{"compound": "polar orthorhombic (Pca21) HfO2 with Be on 3.12% of the cation sites and compensating vacancies on 1.56% of the O sites", "system": "(111)-oriented film at +2% biaxial strain, single Hf31BeO63 special quasirandom structure", "method": "r²SCAN+rVV10", "mean Born charge of beryllium [e]": 1.97, "mean Born charge of hafnium [e]": 5.18, "mean Born charge of oxygen [e]": -2.58}